Computed values

Calculations on a C atom (in C5H2F6O2; bonded to H and 2 C) of reacted hexafluoroacetylacetone (enol) (turned into C6H5F6O2 (with CH3 from the slab, on Si)) on amorphous SiO<sub>2</sub> with a surface Si-CH<sub>3</sub> density of 4.1 nm⁻² (coverage 0.69 per nm²) with r2SCAN ΔSCF on r2SCAN+rVV10 geometries (remark: its lab check passed, but had no case like this; one small patch, and a learned potential made the glass; other products may be lower) yield a core-level C 1s binding energy (from the vacuum level of the adsorbate-free surface, calibrated to one measured line) of 289.89 eV.